Q: What does r2SCAN give for Ir (space group Fm-3m) (in shear on (110) along [001], other stresses relaxed) (remark: past the first instability in r2SCAN)?
A: The stiffness of the softest long-wavelength acoustic mode at a shear strain of 14% is 70.6 GPa and the stiffness of the softest long-wavelength acoustic mode at a shear strain of 21% is -7.6 GPa.

Q: What does r2SCAN give for WSi2 (space group I4/mmm) (C11b structure, under a constant hydrostatic tension of 2 GPa, in shear on (110) along [1-11], other stresses relaxed, stress and strain counted from the hydrostatic state)?
A: The stiffness of the softest long-wavelength acoustic mode at a shear strain of 21% is 35.5 GPa.

Task: estimate the r2SCAN result for cubic nickel monoaluminide (space group Pm-3m, No. 221) (sheared along [001] on the (110) plane with hydrostatic pressure held at 8 GPa, remaining stresses relaxed, stress and strain referenced to the hydrostatically compressed crystal).
Answer: stiffness of the softest long-wavelength acoustic mode at a shear strain of 14% 21.4 GPa and stiffness of the softest long-wavelength acoustic mode at a shear strain of 17.5% 5.8 GPa

Task: estimate the r2SCAN result for hexagonal ruthenium metal (space group P63/mmc, No. 194) (shear plane (11-22), shear direction [11-2-3], remaining stresses zero).
Answer: stiffness of the softest long-wavelength acoustic mode at a shear strain of 14% 59.2 GPa

Task: estimate the r2SCAN result for TiN (space group Fm-3m) (under a constant hydrostatic pressure of 4 GPa, in tension along [111], other stresses relaxed, stress and strain counted from the hydrostatic state).
Answer: effective elastic modulus of the slowest sound wave at tensile strain ε = 15% 65.6 GPa

Q: What does r2SCAN give for tetragonal molybdenum disilicide (space group I4/mmm, No. 139) (C11b crystal, pulled along [100], hydrostatic confining pressure held at 4 GPa, other stresses relaxed, stress and strain exclude the hydrostatic preload) (remark: past the first instability in r2SCAN)?
A: The effective elastic modulus of the slowest sound wave at tensile strain ε = 15% is 67.2 GPa.

Task: estimate the r2SCAN result for monoclinic gallium(III) oxide (space group C2/m, No. 12) (β-Ga2O3 structure type with b < c < a and β = 104°, under (001) biaxial tension, equal in-plane strains, zero out-of-plane normal stress) (remark: past the first instability in r2SCAN).
Answer: stiffness of the softest long-wavelength acoustic mode at 6% biaxial strain -23.8 GPa and stiffness of the softest long-wavelength acoustic mode at 10% biaxial strain -1300.4 GPa

Task: estimate the r2SCAN result for cubic carbon (space group Fd-3m, No. 227) (shear plane (111), shear direction [11-2], remaining stresses zero).
Answer: stiffness of the softest long-wavelength acoustic mode at a shear strain of 28% 97.2 GPa

Task: estimate the r2SCAN result for InP (space group F-43m) (in uniaxial strain normal to (111), lateral lattice held).
Answer: effective elastic modulus of the slowest sound wave at tensile strain ε = 15% 9.0 GPa

Q: What does r2SCAN give for W (space group Im-3m) (in hydrostatic tension) (remark: past the first instability in r2SCAN)?
A: The ρv² of the softest acoustic branch in the long-wave limit (mean linear strain ε = 12%) is 33.1 GPa.

Task: estimate the r2SCAN result for cubic ruthenium aluminide (space group Pm-3m, No. 221) (shear plane (123), shear direction [-1-11], remaining stresses zero) (remark: past the first instability in r2SCAN).
Answer: stiffness of the softest long-wavelength acoustic mode at a shear strain of 21% 41.2 GPa and stiffness of the softest long-wavelength acoustic mode at a shear strain of 24.5% -7.0 GPa

Q: What does r2SCAN give for cubic copper (space group Fm-3m, No. 225) (pulled along [100] under a steady isostatic pressure of 8 GPa, otherwise free to deform, stress and strain zeroed after pressurization) (remark: past the first instability in r2SCAN)?
A: The effective elastic modulus of the slowest sound wave at tensile strain ε = 10% is -3.1 GPa, the effective elastic modulus of the slowest sound wave at tensile strain ε = 12.5% is -9.4 GPa, the effective elastic modulus of the slowest sound wave at tensile strain ε = 20% is -24.2 GPa and the effective elastic modulus of the slowest sound wave at tensile strain ε = 32.5% is -37.0 GPa.